r2SCAN run on CdTe [F-43m], in hydrostatic tension finished: triaxial stiffness 3B (3 times the bulk modulus of elasticity) = 121 GPa
r2SCAN run on rhombohedral GeTe [R3m, rhombohedral], polar rhombohedral structure, in hydrostatic tension finished: triaxial stiffness 3B (3 times the bulk modulus of elasticity) = 81.0 GPa